DFT results

HSE06 gives O on C's site with added H near the interface of nitrided SiO2 on the polar faces of 4H-SiC (0.9 Å into 4H-SiC from interface 1, Si face (0001) of 4H-SiC against nitrided SiO2) (remark: one site in one model; not checked against measurements) a binding energy (positive if bound) relative to a free H atom (charge +2 before and after) of 1.46 eV, a binding energy (positive if bound) relative to a free H atom (charge +1 before and after) of 2.78 eV, a binding energy (positive if bound) relative to a free H atom (charge 0 before and after) of 2.04 eV, a binding energy (positive if bound) relative to a free H atom (Fermi level at the VBM of 4H-SiC) of 2.37 eV, a binding energy (positive if bound) relative to a free H atom (Fermi level at mid-gap of 4H-SiC) of 2.50 eV and a binding energy (positive if bound) relative to a free H atom (Fermi level at the CBM of 4H-SiC) of 2.43 eV.

DD-r2SCAN predicts that a H_{i}-Zn_{In} pair in bixbyite indium oxide in #206 (In site in a shell of 6 O, mean radius 2.19 Å, charge states +1 and 0 with net moments of 1 μB and 0 μB respectively, the 0 state being metastable) (remark: the host also self-traps holes; such values missed their lab check) has a vertical emission energy if radiative (hole capture at charge 0) of 0.20 eV and a vertical photoionization energy (hole release from charge +1) of 2.34 eV.

rev-vdW-DF2 on r2SCAN+rVV10 geometries predicts that the reaction Si-O + H2S → Si-SH + H-O of one molecule with one Si-O bond in vitreous Si2N2O (one bond chosen for a low TS, 1.63 Å long, coordination 3 O + 1 N at the attacked Si and 2 Si at the leaving O, angle at that O 122°) (remark: barely checked against measurements; a learned potential made the glass; probably about 0.2 eV too low, to judge by coupled cluster on molecules; the attacked bond doesn't fully break) has a transition-state energy (relative to the free gas and the empty glass) of 1.13 eV and an activation barrier (from the molecule's lowest state beside the bond) of 1.04 eV.

harmonic transition-state theory on optB88-vdW//rev-vdW-DF2 gives the reaction Ru(cymene)(chd)* → Ru(chd)* + cymene* on Ru(0001) precovered with 5.0 H per nm² (1.59 nm² cell, chd: 1,3-cyclohexadiene, cymene: p-cymene) (remark: the same calculation in rev-vdW-DF2 missed its lab check on clean surfaces' barriers; the search may have missed a lower arrangement of the layer; DFT didn't follow the whole path; may be too fast, as any rise to the separated fragments isn't counted) a log10 of the forward rate constant in s⁻¹ (200 °C) of 2.8, a log10 of the forward rate constant in s⁻¹ (300 °C) of 4.6 and a log10 of the forward rate constant in s⁻¹ (400 °C) of 5.8.

r²SCAN predicts that an O atom (bonded to 3 In and 1 Zn; 3.03 Å from the defect) at an O vacancy holding one H (charge +1; as H on metal; the missing O was bonded to 3 In and 1 Zn; nearest metals In at 2.3 Å, In at 2.4 Å, In at 2.4 Å, Zn at 2.7 Å and In at 2.9 Å) in indium zinc oxide (amorphous, 2 In per 1 Zn) (remark: such values missed their lab check; a learned potential made the glass; the structure isn't a minimum in HSE06; includes a lasting rearrangement of the glass) has a quadrupole coupling C_Q of ¹⁷O of 1.59 MHz and a field-gradient asymmetry η of 0.49.

HSE06 gives a N_{i}-Ti_{Hf} pair in monoclinic hafnium oxide (spin-polarized, total moment 1 μB at charge state +2 and 0 μB at charge state +1) (remark: a lower electronic state was found; the host also self-traps holes; such barriers missed their lab check, and real ones can be far lower) a Marcus capture barrier (hole capture at charge +1) of 0.00 eV.

RPBE at r2SCAN's lattice predicts that the Si_{Al} defect in rhombohedral perovskite lanthanum aluminate (charge +1, S6 symmetry, atom: the defect's Si, with 6 O as neighbours) has a single-atom (Einstein) wavenumber (stiffest axis, with all other atoms held) of 479 cm-1.

r²SCAN gives an O vacancy with added 2 H near the interface of amorphous Al2O3 on ZnO(11-20) (0.5 Å into the ZnO from interface 1) (remark: one site in one model; shallow levels aren't counted; the passivant doesn't stay bonded at the defect; a nearby site is lower; a lower state of another sort isn't counted) a stable charge with the Fermi level at the VBM of ZnO of 4 e and a stable charge with the Fermi level at the CBM of ZnO of 2 e.

LAK on r2SCAN geometries predicts that an O atom (bonded to 1 In and 2 Ga; 3.57 Å from the defect) at interstitial H (charge +1; as a hydroxyl; nearest metals Ga at 2.5 Å, Ga at 2.6 Å, In at 2.7 Å, Ga at 3.2 Å and Ga at 3.4 Å) in indium gallium oxide (amorphous, 1 In per 5 Ga) (remark: such values missed their lab check; a learned potential made the glass; includes a lasting rearrangement of the glass) has a quadrupole coupling C_Q of ¹⁷O of 3.44 MHz.

transition-state theory with Eckart tunneling on ωB97M-V//ωB97X-D3(BJ) predicts that the gas-phase reaction WH(O)2Cl + H2 → WH2(O)2 + HCl (remark: this method missed its lab check on rates) has a log10 of the rate constant in cm³ molecule⁻¹ s⁻¹ (100 °C, high-pressure limit) of -31.3, a log10 of the rate constant in cm³ molecule⁻¹ s⁻¹ (200 °C, high-pressure limit) of -27.3, a log10 of the rate constant in cm³ molecule⁻¹ s⁻¹ (300 °C, high-pressure limit) of -24.7 and a log10 of the rate constant in cm³ molecule⁻¹ s⁻¹ (400 °C, high-pressure limit) of -22.8.

ωB97M-V//ωB97X-D3(BJ) predicts that the gas-phase reaction Zr(CH3O)3Cl + CH3OH → Zr(CH3O)4 + HCl (remark: this method missed its lab check on transition metals' reaction enthalpies) has a reaction enthalpy at 298 K of 36.0 kJ/mol, a Gibbs energy of reaction at 100 °C and 1 bar of 43.0 kJ/mol, a Gibbs energy of reaction at 200 °C and 1 bar of 45.9 kJ/mol, a Gibbs energy of reaction at 300 °C and 1 bar of 48.8 kJ/mol and a Gibbs energy of reaction at 400 °C and 1 bar of 51.7 kJ/mol.

RPBE on rescaled r2SCAN geometries gives a suspended 0.82 nm diameter [10-10]-oriented nanowire of tantalum disilicide (TaSi2) in #180 (30-atom Ta10Si20 repeat unit, axial transport at 300 K) (remark: not checked against measurements) a ballistic conductance (Fermi level shifted by -0.2 eV) of 3.06 G₀, a ballistic conductance (Fermi level shifted by -0.1 eV) of 3.25 G₀, a ballistic conductance (Fermi level shifted by +0.1 eV) of 2.94 G₀ and a ballistic conductance (Fermi level shifted by +0.2 eV) of 3.30 G₀.